formula & symmetry & system & method & remark & result \\
\hline
rock-salt HfN & Fm-3m & - & optB88-vdW & - & density of states within about 0.2 eV of the Fermi level 0.310 states/eV per atom; mean Fermi velocity 10.70 10⁵ m/s \\
Zn2SnGeO6 & #146 & - & MACE-MPA-0 (machine-learned potential) & - & shear modulus (Hill average) 82.38 GPa; Young's modulus (Hill average) 215.1 GPa; elastic constant C11 323.1 GPa; elastic constant C12 144.9 GPa; elastic constant C13 116.0 GPa; elastic constant C33 269.8 GPa \\
NaLuTi2O6 & #38 & - & PBEsol+U & - & volume 11 Å³ per atom \\
zinc-blende SiGe & - & - & PET-OMAD-S (machine-learned potential) & - & volume 21 Å³ per atom \\
In2PAs & Cm & +2% uniaxial strain along [100], other dimensions held & LDA & - & energy relative to the unstrained cell 3.590 meV/atom; uniaxial stress, positive in tension 2.170 GPa \\
GeF2 & P212121 & -4.5% biaxial strain in the (100) plane, other dimensions held & LDA & doubtful & mean electron mass 1.14 electron masses \\
TaNb4P5 & #187 & - & optB88-vdW & doubtful: it includes the strain energy of another functional's geometry & energy of formation -1.0 eV per atom \\
hexagonal potassium antimonide & - & +2% (0001) biaxial strain & LDA & without LO-TO splitting & top optical phonon 140 cm⁻¹ \\
Cd2SSe & P-4m2 & - & PET-MAD-S 1.6+D3(BJ) (machine-learned potential) & without LO-TO splitting & top optical phonon 256 cm⁻¹ \\
Al2SbP & #115 & - & PBE & - & calculated band gap 0.6 eV \\
B2NP & #156 & +1% strain applied along the [0001] axis & WC & - & calculated smallest direct gap 0.938 eV \\
LaBiGa2O6 & #123 & - & PET-OMat-S (machine-learned potential) & - & volume 12 Å³ per atom \\